At the r²SCAN-L level, chromium selenide bromide (CrSeBr) (space group Pmmn) shows a net moment of 1.00 μB per atom.
According to HISS, a (100) film of FePd2Cu (about 8 Å thick ({110} on the underlying tetragonal axes), with Ag for the outermost Cu) (remark: doubtful: the cells may be in different spin or electronic states, so their differences needn't come from the stated change) has a net moment of 0.98 μB per atom.
According to r2SCAN, Al3Co4Fe(110) surface (space group P4/mmm) (8.0 Å film) has a net moment of 0.81 μB per atom.
According to PBEsol+SOC, MoLaO4 (space group I41/amd) has a net moment of 0.16 μB per atom.
According to PBEsol, Hf4CoZn (space group P4/mmm) has a net moment of 0.04 μB per atom.
According to LDA, Ni3Pt2Co (space group Cm) has a net moment of 0.75 μB per atom.
According to r2SCAN, Al5CuPtCo(110) surface (space group P4mm) (10.0 Å film) has a net moment of 0.08 μB per atom.
According to r2SCAN, the (11-20) surface of ZnReF6 (space group R-3) (5.2 Å film) has a net moment of 0.38 μB per atom.
According to PBEsol, Ni4Rh5(101) surface (space group I4/mmm) (13.2 Å film) has a net moment of 0.34 μB per atom.
At the r2SCAN level, Ga2Pu (space group Fd-3m) shows a net moment of 1.90 μB per atom.
At the LDA level, CoPd2K2S4 (space group Fmmm) shows a net moment of 0.11 μB per atom.
According to PBEsol, the (110) surface of MnIrCoAl (space group F-43m) (8.3 Å film) has a net moment of 1.01 μB per atom.
At the LDA level, VSrO3(010) surface (space group P21/m) (5.9 Å film) shows a net moment of 0.20 μB per atom.
According to HSE06, RhIrCs4Br10 (space group I4/mmm) has a net moment of 0.00 μB per atom.
At the HSE12s level, Mn2Li14O9 (space group P-3) shows a net moment of 0.40 μB per atom.
According to HSE06, VNiO4 (space group C2/c) has a net moment of 0.17 μB per atom.
According to SCAN+rVV10, an isolated sheet of manganese disulfide (MnS2) (space group P-3m1) (3 layers) has a net moment of 1.00 μB per atom.
At the r²SCAN+rVV10 level, RhFe2Zr3(110) surface (space group P4/mmm) (9.0 Å film) shows a net moment of 0.34 μB per atom.
According to HSE06, NiPtCoFe(11-20) surface (space group R3m) (6.5 Å film) has a net moment of 1.64 μB per atom.
According to HSE06, Co2ZrP2(100) surface (space group I4/mmm) (7.3 Å film) has a net moment of 0.35 μB per atom.
At the BEEF-vdW level, the (001) surface of Co2PtNi8 (space group C2/m) (16.1 Å film) shows a net moment of 0.82 μB per atom.
At the r2SCAN level, Ga2PdMn(110) surface (space group P4/mmm) (3.9 Å film) shows a net moment of 0.87 μB per atom.
At the r²SCAN+D4 level, CuSrO6I(11-20) surface (space group P312) (7.7 Å film) shows a net moment of 0.07 μB per atom.
At the PBEsol+SOC level, Al4Co3Mn(110) surface (space group P4/mmm) (4.0 Å film) shows a net moment of 0.45 μB per atom.